Crystal  Space group  Method  Result
intermetallic TiCuZn  P-62m  DFT (r2SCAN)  μ_Ti 0.50 Bohr magnetons
calcium actinium manganese oxide (CaAc3Mn4O12)  Amm2  r2SCAN+U  μ_Mn 3.31 Bohr magnetons
intermetallic TiFeIr4Zn2  P4/mmm  DFT (r2SCAN)  μ_Ti -0.10 Bohr magnetons; μ_Fe 3.41 Bohr magnetons; μ_Ir 0.27 Bohr magnetons
BaLa2VN4  Cmcm  DFT (r2SCAN)  μ_V 0.24 Bohr magnetons
intermetallic Fe2Pd6Al  Fmmm  DFT (r2SCAN)  μ_Fe 3.43 Bohr magnetons
intermetallic Ti4WCo5  P4/mmm  DFT (r2SCAN)  μ_W 0.34 Bohr magnetons
calcium rhodium oxide (Ca2RhO4)  Pbam  DFT (r2SCAN)  μ_Rh 0.53 Bohr magnetons
CuP3O9  P212121  DFT (r2SCAN)  μ_Cu 1.12 Bohr magnetons
scandium zirconium selenide (ScZrSe2)  Imm2  DFT (r2SCAN)  μ_Sc 0.18 Bohr magnetons; μ_Zr 0.18 Bohr magnetons
intermetallic CoNi14Pd  Amm2  DFT (r2SCAN)  μ_Co 2.06 Bohr magnetons; μ_Pd 0.30 Bohr magnetons
FeCu5Ga2  P4/mmm  DFT (r2SCAN)  μ_Fe 2.74 Bohr magnetons
PuBa5N4H2  Amm2  DFT (r2SCAN)  μ_Pu 3.44 Bohr magnetons
EuAl3CmO7  Cmm2  DFT (r2SCAN)  μ_Eu 6.74 Bohr magnetons; magnetic moment per Cm site -6.40 Bohr magnetons
cesium lithium americium chloride (Cs2LiAmCl6)  Fm-3m  r2SCAN+rVV10  μ_Am 5.71 Bohr magnetons
intermetallic Sc2RhPt9  P4/mmm  DFT (r2SCAN)  μ_Rh 1.07 Bohr magnetons
intermetallic Sc2RuIn3  P63/mmc  DFT (r2SCAN)  μ_Sc 0.24 Bohr magnetons; μ_Ru -0.11 Bohr magnetons